Relaxed structures from a DFT study of interstitial H near the interface of amorphous SiO2 on β-Ga2O3(010)

They can include metastable forms and reference structures, such as a clean host or a free molecule. Learned potentials proposed many of the starting structures, and made any amorphous part.

A periodic cell (Ga64HO176Si40, charge +1), relaxed in r2SCAN:
281
Lattice="12.2476 0 0 -2.7362 11.2917 0 0 0 24.9266" pbc="T T T"
O 1.25 3.087 0.167
O 8.721 5.076 0.367
Ga 9.813 6.64 0.415
O 9.932 2.682 0.479
Ga 0.215 4.495 0.625
Ga 6.735 5.143 0.551
O 7.822 10.487 0.588
Ga 4.074 0.958 0.66
O 3.866 9.536 0.721
O 6.105 1.297 0.825
O 5.28 4.173 0.769
O 4.599 7.018 0.81
O 8.436 8.012 0.773
O 1.127 6.068 0.89
O 2.193 0.622 1.021
O 0.769 8.771 0.992
Ga 5.443 10.282 1.023
Ga -2.217 11.201 0.995
Ga 2.897 6.351 1.23
Ga 2.454 9.427 1.807
O -1.488 6.795 2.015
O -0.726 4.103 2.208
O -2.193 9.765 2.192
O -0.02 1.179 2.303
O 3.77 2.118 2.345
Ga 4.485 3.81 2.298
O 6.915 5.897 2.316
Ga 0.407 7.345 2.251
Ga 7.084 1.524 2.4
Ga 1.858 1.76 2.45
O 7.82 3.201 2.394
Ga 9.742 3.374 2.404
Ga 5.651 7.209 2.431
O 6.319 8.94 2.352
O 1.786 10.98 2.379
O 8.313 0.134 2.51
O 3.183 5.104 2.531
O 2.442 7.659 2.527
Ga 8.301 9.068 2.456
O 9.243 4.806 3.724
Ga 9.874 6.55 3.68
Ga -1.075 9.918 3.712
H 3.658 10.687 3.749
Ga 11.251 0.89 3.8
O 10.002 2.228 3.846
Ga 0.272 4.267 3.773
Ga 7.243 4.554 3.778
O 0.858 6.026 3.836
O 8.604 7.874 3.837
O 0.053 8.481 3.764
O 2.262 0.391 3.894
Ga 4.248 0.684 3.912
O 6.142 1.168 3.939
O 1.535 2.949 3.853
O 5.429 3.933 3.895
O 3.936 9.752 3.891
O 7.86 10.423 3.856
Ga 2.88 6.308 4.021
O 4.707 6.994 3.961
Ga 5.896 10.206 3.966
O 7.75 3.175 5.345
O -0.7 4.016 5.309
O -1.467 6.709 5.282
O -2.035 9.683 5.301
O -0.044 1.074 5.362
Ga 1.784 1.688 5.371
O 3.771 1.965 5.374
Ga 9.72 3.411 5.376
Ga 4.404 3.728 5.434
O 7.012 5.682 5.353
Ga 0.355 7.319 5.361
O 2.343 7.595 5.412
O 6.36 8.826 5.361
Ga 8.384 9.071 5.39
Ga 2.913 9.344 5.425
O 1.714 10.72 5.418
O 8.37 0.056 5.465
Ga 7.153 1.433 5.47
O 3.159 5.087 5.456
Ga 5.788 7.036 5.464
O 9.957 2.163 6.827
O 1.563 2.856 6.85
Ga 0.33 4.206 6.824
O 9.223 4.695 6.812
Ga 9.776 6.468 6.826
O 8.571 7.852 6.833
O 2.295 0.334 6.899
Ga 11.199 0.829 6.883
O 6.09 1.161 6.94
Ga 7.222 4.465 6.884
O 0.899 5.967 6.882
O 0.135 8.453 6.901
O 3.957 9.525 6.926
Ga -1.046 9.849 6.86
Ga 5.814 10.103 6.932
O 7.847 10.364 6.875
Ga 4.268 0.588 6.975
O 5.377 3.886 6.988
Ga 2.922 6.221 7.003
O 4.781 6.829 6.977
Ga 1.796 1.642 8.325
O 7.735 3.056 8.331
Ga 9.741 3.292 8.34
O -0.678 3.917 8.319
O 8.311 0.018 8.427
O -0.013 0.961 8.396
O 7.107 5.655 8.394
O -1.492 6.605 8.382
Ga 0.353 7.203 8.438
O 2.349 7.545 8.421
O 6.329 8.791 8.394
Ga 8.338 9.046 8.352
O -2.058 9.596 8.38
Ga 7.045 1.342 8.506
O 3.771 1.931 8.479
O 3.143 5.027 8.481
Ga 5.83 6.976 8.52
Ga 2.956 9.307 8.476
O 1.722 10.674 8.511
Ga 4.442 3.721 8.63
O 10.082 2.061 9.84
O 1.449 2.736 9.825
O 9.324 4.537 9.754
O 8.517 7.768 9.766
Ga 0.281 4.142 9.852
Ga 7.369 4.34 9.897
O 0.89 5.864 9.922
Ga 9.723 6.359 9.895
Ga -1.088 9.672 9.947
Ga 5.806 10.121 9.879
O 7.816 10.327 9.868
O 2.26 0.157 9.97
Ga 11.268 0.714 9.952
O 6.02 1.157 10.029
Ga 2.889 6.25 9.986
O 4.783 6.858 10.003
O -0.073 8.189 10.022
O 3.956 9.574 9.984
Ga 4.21 0.583 10.059
O 5.524 4.081 10.087
O 7.867 3.068 11.241
Ga 1.761 1.609 11.286
Ga 9.736 3.156 11.322
O 2.375 7.532 11.32
Ga 8.13 8.715 11.317
O 3.603 1.834 11.424
O -0.644 3.783 11.434
O 3.485 5.036 11.352
Ga 5.309 5.729 11.381
O 7.242 5.69 11.401
O 9.903 9.552 11.391
O 8.177 0.097 11.495
O 6.308 9.124 11.514
O 0.05 0.796 11.603
Ga 6.997 1.526 11.576
Ga 3.078 9.174 11.584
O 9.865 6.137 11.702
Ga 0.578 7.131 11.652
O 1.616 10.379 11.762
Ga 3.46 3.481 12.193
Si 8.429 6.21 12.492
Si -2.253 10.739 12.497
O 1.649 3.131 12.556
Si 5.57 10.147 12.592
O -0.036 8.495 12.705
Si 0.304 4.103 12.786
O 0.602 5.654 12.766
O 8.145 7.742 12.849
O 9.828 2.267 12.907
O -0.704 11.059 12.853
O 5.902 1.517 12.988
O 4.149 9.55 12.987
Si 0.553 9.947 12.966
O 5.082 6.275 13.125
O 4.621 3.751 13.711
O 9.048 10.4 13.712
O 8.518 5.264 13.791
O 6.447 10.616 13.837
O -0.382 3.447 14.085
Si 5.739 2.527 14.19
Si 10.539 2.531 14.316
Si 4.555 5.393 14.327
O 1.09 9.996 14.49
O 7.098 3.248 14.571
Si 7.805 10.848 14.674
O 3.006 5.515 14.815
O 10.826 1.098 15.035
Si 8.303 4.228 15.007
O 9.607 3.365 15.328
O 5.062 1.813 15.442
O 5.551 5.45 15.567
O 1.306 7.504 15.589
Si 1.28 9.126 15.845
O 7.72 9.909 15.966
Si 2.326 6.319 16.071
O 7.941 4.952 16.396
O 7.108 7.393 16.442
O 2.7 9.549 16.485
O 5.213 9.2 16.57
Si 6.654 5.877 16.67
O 3.596 7.081 16.747
Si 6.778 8.916 16.818
Si 4.625 2.022 16.968
O 0.177 9.517 16.966
O 3.102 1.504 17.064
O 1.608 5.269 17.109
Si 3.837 8.635 17.163
O 4.704 3.584 17.405
O 5.582 1.192 17.975
O 6.116 5.607 18.177
O 0.815 1.913 18.341
O 10.54 2.224 18.422
O 6.995 9.103 18.392
Si 2.333 1.414 18.481
O 7.982 2.056 18.525
O 8.756 11.03 18.468
Si 0.014 9.706 18.569
Si 5.266 4.352 18.735
Si 1.075 5.483 18.652
O -0.535 5.401 18.783
O 3.724 8.625 18.785
Si 11.727 1.271 18.945
O 1.579 6.984 18.941
O -1.141 8.679 19.014
O -0.449 11.187 18.978
Si 6.523 1.763 19.166
Si 9.256 2.723 19.259
O 9.371 4.326 19.415
O 1.358 9.468 19.443
Si 7.846 10.023 19.372
O 3.115 2.353 19.532
O 6.056 3.252 19.628
Si 2.373 8.217 19.591
O 4.086 4.841 19.718
O 1.598 4.464 19.813
Si 10.549 5.318 19.908
O 9.827 6.73 20.135
Si 10.155 8.29 20.238
Si 2.988 3.78 20.297
O 8.767 9.072 20.268
O 6.47 0.726 20.396
O 6.902 10.858 20.384
O 11.652 1.205 20.585
O 9.246 2.138 20.773
O 2.686 7.793 21.108
Si 10.159 0.876 21.216
O -1.015 4.939 21.352
O -1.381 8.681 21.646
Si 5.757 0.378 21.806
O 4.25 0.951 21.819
O 3.221 3.433 21.866
O 3.203 10.096 22.116
Si 2.879 8.57 22.499
Si 3.443 2.034 22.743
O 10.055 0.631 22.765
Si 11.101 4.264 22.795
O -0.187 2.97 22.863
O 6.564 1.143 22.973
O 1.927 1.454 22.965
O 9.537 3.818 22.973
O 4.112 7.774 23.245
Si -1.906 8.684 23.154
O 8.806 9.283 23.345
O 1.521 8.434 23.387
O 10.266 7.202 23.726
Si 0.786 2.131 23.848
O 6.416 6.339 24.084
O -0.887 9.588 24.052
O 4.079 2.228 24.19
O -0.91 5.021 24.232
Si 5.302 7.47 24.265
Si 7.039 1.488 24.427
O 7.516 3.054 24.394
O 6.222 8.876 24.424
Si 0.715 9.428 24.413
O -0.137 0.911 24.481
Ga 10.212 0.908 24.511
Si 9 3.672 24.463
O 1.521 10.783 24.475
Si 7.848 9.095 24.609
O 8.348 0.542 24.818

A periodic cell (Ga64HO176Si40, charge -1), relaxed in r2SCAN:
281
Lattice="12.2476 0 0 -2.7362 11.2917 0 0 0 24.9266" pbc="T T T"
O 1.148 3.095 0.193
O 8.689 5.12 0.321
Ga 2.883 5.588 0.337
O 9.931 2.732 0.444
Ga 9.745 6.695 0.446
Ga 6.694 5.25 0.556
O 7.759 10.53 0.563
Ga 4.11 0.919 0.686
Ga 0.098 4.515 0.659
O 6.122 1.294 0.823
O 8.412 8.068 0.765
O 3.992 9.698 0.751
O 5.448 4.056 0.854
O 4.713 7.166 0.851
O 2.2 0.658 1.014
O 0.442 8.803 0.965
Ga 5.626 10.353 0.999
Ga -2.195 11.224 1.008
O 0.995 6.002 1.099
O -1.599 6.789 2.054
Ga 0.31 7.383 2.077
Ga 2.977 9.622 2.192
O -2.223 9.79 2.203
O -0.014 1.192 2.316
Ga 4.46 3.865 2.306
O -0.796 4.076 2.258
O 6.954 5.958 2.337
Ga 7.087 1.542 2.397
Ga 1.881 1.789 2.447
O 3.785 2.131 2.36
O 7.838 3.22 2.408
Ga 9.718 3.356 2.436
O 3.167 5.143 2.389
Ga 5.629 7.251 2.414
O 6.363 8.987 2.387
O 1.766 10.948 2.362
O 8.387 0.221 2.5
Ga 8.289 9.072 2.491
O 2.283 7.917 2.743
H 1.684 8.308 3.42
Ga 9.844 6.545 3.723
Ga -1.062 9.924 3.7
Ga 11.247 0.892 3.807
Ga 0.274 4.292 3.77
Ga 7.225 4.599 3.754
O 9.222 4.8 3.801
O 0.014 8.444 3.763
O 3.996 9.685 3.839
O 2.28 0.396 3.893
Ga 4.301 0.684 3.883
O 6.119 1.302 3.927
O 9.989 2.218 3.886
O 1.53 2.958 3.858
O 5.423 3.99 3.908
O 0.892 6.013 3.933
Ga 2.877 6.237 3.867
O 4.698 6.954 3.943
O 8.598 7.889 3.878
Ga 5.819 10.247 3.94
O 7.851 10.441 3.904
Ga 1.792 1.697 5.349
O -0.705 4.016 5.316
O -1.469 6.707 5.311
O -2.034 9.699 5.298
O -0.034 1.085 5.37
Ga 7.136 1.442 5.441
O 3.776 1.967 5.392
O 7.743 3.187 5.391
Ga 9.705 3.434 5.375
Ga 4.401 3.742 5.425
O 3.158 5.096 5.426
O 7.015 5.712 5.367
Ga 5.766 7.054 5.435
Ga 0.374 7.289 5.366
O 2.362 7.618 5.437
O 6.354 8.841 5.396
Ga 8.366 9.1 5.389
Ga 3.014 9.372 5.36
O 1.744 10.712 5.394
O 8.361 0.078 5.472
O 9.96 2.18 6.842
O 1.563 2.865 6.844
Ga 0.33 4.217 6.814
Ga 9.776 6.485 6.842
O 8.583 7.878 6.849
Ga -1.048 9.852 6.848
O 2.3 0.338 6.906
Ga 4.272 0.588 6.916
Ga 11.202 0.851 6.879
O 6.085 1.175 6.935
Ga 7.217 4.48 6.864
O 9.224 4.71 6.851
O 0.896 5.974 6.917
Ga 2.917 6.267 6.93
O 0.118 8.448 6.91
O 3.972 9.552 6.929
Ga 5.823 10.115 6.913
O 7.852 10.386 6.902
O 5.374 3.9 6.991
O 4.781 6.847 6.972
Ga 1.792 1.661 8.302
Ga 9.74 3.318 8.332
O -0.672 3.927 8.324
Ga 8.345 9.061 8.35
O 8.322 0.029 8.43
O -0.012 0.977 8.405
O 7.733 3.068 8.356
O 7.1 5.66 8.403
O -1.493 6.615 8.406
Ga 0.352 7.22 8.433
O 2.344 7.57 8.431
O 6.337 8.803 8.414
Ga 2.948 9.331 8.45
O -2.052 9.616 8.389
Ga 7.054 1.35 8.481
O 3.764 1.961 8.485
O 3.14 5.066 8.455
Ga 5.828 6.99 8.5
O 1.718 10.701 8.491
Ga 4.431 3.759 8.612
O 10.08 2.074 9.849
O 1.458 2.747 9.825
Ga 0.289 4.155 9.847
O 9.325 4.546 9.774
O 8.524 7.781 9.774
Ga 7.356 4.344 9.886
O 0.888 5.878 9.944
Ga 2.889 6.284 9.949
Ga 9.722 6.37 9.908
Ga -1.077 9.684 9.945
Ga 5.795 10.117 9.862
O 7.822 10.337 9.898
O 2.269 0.166 9.982
Ga 4.205 0.65 9.982
Ga 11.265 0.729 9.953
O 6.024 1.175 10.012
O 4.784 6.88 9.993
O -0.063 8.203 10.034
O 3.938 9.594 9.976
O 5.506 4.095 10.094
Ga 1.771 1.61 11.274
O 7.853 3.092 11.258
Ga 9.729 3.186 11.31
O 3.471 5.062 11.343
O 2.386 7.534 11.328
Ga 8.124 8.747 11.303
O 3.615 1.836 11.421
O -0.635 3.791 11.435
Ga 5.298 5.745 11.363
O 7.23 5.708 11.402
O 9.915 9.558 11.401
O 8.17 0.11 11.491
O 6.293 9.129 11.51
O 0.061 0.805 11.613
Ga 6.992 1.538 11.557
Ga 0.591 7.128 11.649
Ga 3.065 9.188 11.575
O 9.852 6.14 11.719
O 1.61 10.363 11.804
Ga 3.467 3.495 12.151
Si 8.409 6.235 12.488
Si -2.247 10.746 12.502
O 1.662 3.134 12.554
Si 5.556 10.157 12.578
O -0.036 8.468 12.735
Si 0.315 4.103 12.782
O 0.608 5.655 12.782
O 8.138 7.77 12.84
O 9.822 2.296 12.901
O -0.704 11.044 12.885
O 5.913 1.523 12.985
O 4.142 9.557 12.984
Si 0.55 9.924 12.987
O 5.072 6.286 13.117
O 4.622 3.758 13.693
O 9.039 10.421 13.715
O 8.482 5.299 13.801
O 6.434 10.628 13.826
O -0.369 3.44 14.083
Si 5.738 2.537 14.179
Si 10.535 2.55 14.307
Si 4.549 5.394 14.309
O 1.078 9.98 14.518
O 7.098 3.25 14.58
Si 7.788 10.862 14.664
O 3.008 5.519 14.822
O 10.797 1.113 15.034
Si 8.293 4.247 15.003
O 9.612 3.402 15.316
O 5.055 1.825 15.431
O 5.546 5.441 15.551
O 1.306 7.493 15.617
Si 1.27 9.114 15.87
O 7.692 9.924 15.958
Si 2.336 6.314 16.086
O 7.932 4.965 16.398
O 7.076 7.403 16.404
O 2.683 9.541 16.523
O 5.194 9.218 16.613
Si 6.638 5.885 16.655
O 3.605 7.081 16.762
Si 6.762 8.922 16.813
Si 4.619 2.029 16.959
O 0.158 9.503 16.982
O 3.1 1.5 17.056
O 1.629 5.258 17.121
Si 3.823 8.632 17.205
O 4.694 3.591 17.391
O 5.573 1.2 17.967
O 6.096 5.624 18.16
O 0.813 1.898 18.309
O 10.529 2.166 18.379
O 7.019 9.072 18.382
Si 2.334 1.412 18.477
O 7.971 2.027 18.517
O 8.784 10.99 18.451
Si -0.003 9.694 18.587
Si 5.256 4.361 18.722
Si 1.08 5.476 18.661
O -0.532 5.384 18.756
O 3.706 8.611 18.824
Si 11.732 1.24 18.915
O 1.575 6.978 18.95
O -1.167 8.674 19.014
O -0.448 11.187 18.977
Si 6.51 1.763 19.169
Si 9.26 2.688 19.228
O 9.38 4.292 19.35
Si 7.862 9.999 19.366
O 3.109 2.361 19.518
O 1.338 9.452 19.459
O 6.064 3.268 19.602
Si 2.354 8.204 19.641
O 4.076 4.843 19.703
O 1.594 4.455 19.82
Si 10.542 5.288 19.875
O 9.802 6.695 20.074
Si 10.141 8.25 20.241
Si 2.989 3.78 20.308
O 8.758 9.046 20.278
O 6.912 10.859 20.345
O 6.437 0.742 20.4
O 11.667 1.189 20.549
O 9.267 2.128 20.748
Si 10.178 0.865 21.198
O 2.645 7.77 21.151
O -1.032 4.902 21.311
O -1.385 8.596 21.637
Si 5.72 0.376 21.818
O 4.226 0.977 21.821
O 3.238 3.442 21.864
O 3.14 10.089 22.059
Si 2.862 8.573 22.547
O 10.091 0.605 22.736
Si 3.44 2.053 22.776
O -0.237 2.926 22.84
Si 11.077 4.242 22.771
O 9.505 3.83 22.937
O 6.547 1.12 22.976
O 1.914 1.506 22.971
O 4.157 7.871 23.235
Si -1.856 8.736 23.166
O 8.843 9.313 23.334
O 1.518 8.443 23.438
O 10.366 7.293 23.831
Si 0.757 2.144 23.859
O -0.848 9.754 23.903
O 6.4 6.362 24.036
O 4.081 2.233 24.216
O -0.921 5.019 24.17
O 7.507 3.06 24.34
Si 5.307 7.522 24.302
O 6.261 8.924 24.329
Si 7.037 1.504 24.42
Si 8.968 3.709 24.439
O -0.14 0.896 24.479
Ga 10.217 0.972 24.479
Si 0.701 9.453 24.458
O 1.548 10.79 24.469
Si 7.853 9.138 24.574
O 8.377 0.606 24.777

A periodic cell (Ga64HO176Si40, charge -1), relaxed in r2SCAN:
281
Lattice="12.2476 0 0 -2.7362 11.2917 0 0 0 24.9266" pbc="T T T"
O 1.181 3.117 0.225
O 8.683 5.071 0.348
Ga 2.91 5.619 0.343
Ga 9.772 6.632 0.424
O 9.922 2.698 0.471
Ga 6.703 5.28 0.546
O 3.852 9.633 0.602
O 7.929 10.531 0.6
Ga 4.057 0.944 0.68
Ga 0.145 4.544 0.701
O 6.111 1.265 0.811
O 5.461 4.07 0.814
O 4.758 7.138 0.817
O 8.447 8.043 0.773
O 2.144 0.627 1.002
O 0.799 8.743 0.98
Ga -2.287 11.229 1.02
O 1.015 6.063 1.108
Ga 5.435 10.27 1.051
Ga 2.447 9.472 1.677
O -1.571 6.807 2.035
Ga 0.367 7.335 2.249
O -2.215 9.783 2.222
O -0.044 1.201 2.332
O 3.754 2.138 2.314
Ga 4.474 3.846 2.268
O -0.798 4.085 2.262
O 6.96 5.948 2.331
O 1.745 11 2.31
Ga 7.046 1.506 2.407
Ga 1.86 1.781 2.433
O 7.822 3.179 2.42
Ga 9.707 3.342 2.434
O 3.162 5.101 2.363
Ga 5.622 7.23 2.412
O 6.331 8.975 2.353
O 8.317 0.16 2.508
Ga 8.279 9.078 2.486
O 2.615 7.886 2.725
H 3.292 8.414 3.286
Ga 7.22 4.58 3.744
Ga 9.835 6.546 3.7
O 0.032 8.475 3.747
Ga -1.082 9.926 3.713
Ga 11.222 0.873 3.821
Ga 0.265 4.286 3.776
O 9.219 4.795 3.779
Ga 2.887 6.206 3.841
O 2.275 0.395 3.889
Ga 4.292 0.631 3.892
O 6.09 1.274 3.943
O 9.978 2.211 3.887
O 1.52 2.955 3.852
O 5.419 3.963 3.883
O 0.88 6.037 3.869
O 4.737 6.867 3.949
O 8.582 7.881 3.867
O 4.007 9.569 3.909
O 7.823 10.423 3.899
Ga 5.763 10.204 3.963
Ga 1.785 1.697 5.344
O -0.71 4.022 5.316
O -1.455 6.715 5.281
Ga 0.396 7.333 5.345
O -2.045 9.693 5.306
O -0.043 1.075 5.372
Ga 7.126 1.427 5.445
O 3.764 1.957 5.387
O 7.739 3.171 5.389
Ga 9.699 3.424 5.374
Ga 4.393 3.729 5.402
O 3.133 5.073 5.404
O 7.025 5.69 5.362
Ga 5.781 7.036 5.443
O 2.359 7.592 5.45
O 6.364 8.819 5.415
Ga 8.356 9.088 5.388
Ga 2.983 9.364 5.386
O 1.713 10.7 5.411
O 8.357 0.069 5.481
O 9.96 2.176 6.841
O 1.551 2.861 6.842
Ga 0.324 4.218 6.818
O 9.227 4.706 6.84
Ga 9.791 6.479 6.817
O 8.59 7.867 6.845
O 2.286 0.339 6.911
Ga 4.258 0.591 6.924
Ga 11.196 0.84 6.884
O 6.075 1.168 6.94
Ga 7.214 4.468 6.858
O 0.885 5.973 6.905
Ga 2.906 6.262 6.912
O 0.114 8.455 6.906
Ga -1.057 9.854 6.855
Ga 5.808 10.103 6.92
O 7.846 10.377 6.907
O 5.364 3.895 6.972
O 4.775 6.832 6.966
O 3.956 9.55 6.955
Ga 1.781 1.661 8.302
O 7.727 3.062 8.349
Ga 9.735 3.313 8.33
O -0.677 3.923 8.326
Ga 8.341 9.05 8.345
O 8.32 0.025 8.437
O -0.02 0.973 8.411
O 3.13 5.065 8.442
O 7.092 5.652 8.396
O -1.495 6.609 8.395
Ga 0.347 7.216 8.425
O 2.331 7.568 8.435
O 6.332 8.795 8.417
O -2.059 9.613 8.394
Ga 7.049 1.343 8.483
O 3.755 1.96 8.483
Ga 5.818 6.982 8.495
Ga 2.935 9.329 8.47
O 1.703 10.699 8.501
Ga 4.424 3.76 8.596
O 1.454 2.746 9.826
Ga 0.285 4.152 9.848
O 9.316 4.543 9.767
O 8.52 7.777 9.772
O 10.072 2.072 9.85
Ga 7.347 4.341 9.879
O 0.881 5.874 9.942
Ga 2.88 6.284 9.94
Ga 9.718 6.365 9.897
Ga -1.082 9.682 9.948
Ga 5.789 10.11 9.867
O 7.815 10.33 9.904
O 2.261 0.165 9.989
Ga 4.199 0.651 9.985
Ga 11.254 0.725 9.957
O 6.019 1.174 10.014
O 4.773 6.879 9.986
O -0.076 8.195 10.032
O 3.932 9.594 9.99
O 5.496 4.094 10.082
Ga 1.764 1.609 11.275
O 7.845 3.092 11.254
Ga 9.721 3.19 11.307
O 3.463 5.061 11.335
O 2.38 7.532 11.328
Ga 8.119 8.746 11.3
O 3.609 1.835 11.425
O -0.64 3.789 11.435
Ga 5.288 5.746 11.355
O 7.218 5.705 11.397
O 9.909 9.556 11.403
O 8.167 0.109 11.501
O 6.286 9.125 11.516
O 0.053 0.804 11.616
Ga 6.989 1.536 11.557
Ga 0.585 7.127 11.643
Ga 3.061 9.183 11.586
O 9.842 6.128 11.711
O 1.606 10.361 11.809
Ga 3.462 3.497 12.147
Si 8.4 6.229 12.481
Si -2.253 10.745 12.503
O 1.657 3.136 12.555
Si 5.552 10.154 12.585
O -0.042 8.466 12.733
Si 0.31 4.105 12.78
O 0.601 5.657 12.781
O 8.135 7.765 12.836
O 9.812 2.304 12.901
O -0.71 11.044 12.885
O 5.91 1.527 12.987
O 4.138 9.556 12.995
Si 0.542 9.922 12.985
O 5.056 6.297 13.106
O 4.624 3.77 13.687
O 9.038 10.42 13.719
O 8.468 5.295 13.796
O 6.432 10.622 13.834
O -0.374 3.444 14.082
Si 5.731 2.542 14.177
Si 10.529 2.555 14.304
Si 4.548 5.405 14.304
O 1.068 9.98 14.518
O 7.09 3.247 14.596
Si 7.788 10.866 14.665
O 3.007 5.516 14.824
O 10.794 1.119 15.03
Si 8.288 4.248 15.003
O 9.608 3.406 15.317
O 5.032 1.836 15.425
O 5.554 5.474 15.54
O 1.301 7.494 15.62
Si 1.273 9.116 15.867
O 7.703 9.939 15.969
Si 2.33 6.311 16.085
O 7.931 4.968 16.398
O 7.109 7.415 16.425
O 2.696 9.543 16.5
O 5.205 9.206 16.589
Si 6.645 5.9 16.652
O 3.601 7.077 16.758
Si 6.774 8.933 16.819
Si 4.611 2.048 16.954
O 0.178 9.515 16.992
O 3.091 1.521 17.064
O 1.618 5.257 17.122
Si 3.832 8.631 17.183
O 4.688 3.613 17.384
O 5.576 1.224 17.957
O 6.092 5.643 18.154
O 0.816 1.911 18.35
O 10.535 2.206 18.411
O 7.003 9.107 18.391
Si 2.34 1.427 18.491
O 7.975 2.063 18.517
O 8.771 11.024 18.475
Si 0.018 9.708 18.595
Si 5.251 4.382 18.715
Si 1.077 5.483 18.664
O -0.534 5.397 18.783
O 3.718 8.622 18.801
O 1.577 6.988 18.933
Si 11.727 1.268 18.951
O -1.158 8.7 19.018
O -0.423 11.201 18.99
Si 6.512 1.789 19.16
Si 9.256 2.717 19.252
O 9.38 4.318 19.398
Si 7.849 10.026 19.381
O 3.123 2.379 19.524
O 1.354 9.453 19.472
O 6.057 3.29 19.597
Si 2.375 8.202 19.621
O 4.074 4.866 19.7
O 1.596 4.469 19.827
Si 10.545 5.32 19.909
O 9.801 6.729 20.077
Si 10.143 8.281 20.238
Si 2.995 3.799 20.311
O 8.759 9.071 20.28
O 6.44 0.766 20.39
O 6.902 10.872 20.376
O 11.649 1.213 20.585
O 9.241 2.139 20.764
O 2.701 7.739 21.117
Si 10.156 0.885 21.226
O -1.032 4.976 21.358
O -1.382 8.63 21.64
Si 5.725 0.372 21.799
O 4.232 0.98 21.82
O 3.249 3.454 21.865
O 3.133 10.077 22.001
Si 2.919 8.558 22.498
O 10.055 0.645 22.767
Si 3.441 2.059 22.768
Si 11.096 4.303 22.816
O -0.172 3.024 22.853
O 6.56 1.05 22.986
O 1.915 1.519 22.979
O 9.54 3.841 22.971
O 4.228 7.89 23.192
Si -1.913 8.648 23.153
O 8.836 9.321 23.334
O 1.557 8.419 23.374
O 10.18 7.168 23.703
Si 0.771 2.185 23.875
O 6.469 6.405 24.014
O -0.865 9.515 24.034
O 4.081 2.231 24.208
O -0.917 5.056 24.242
O 7.532 2.987 24.314
Si 5.357 7.545 24.286
Si 7.055 1.439 24.427
O 6.28 8.972 24.406
Si 0.729 9.39 24.397
Ga 10.21 0.937 24.523
O -0.15 0.958 24.468
Si 8.968 3.669 24.454
O 1.482 10.777 24.454
Si 7.891 9.142 24.616
O 8.377 0.517 24.822
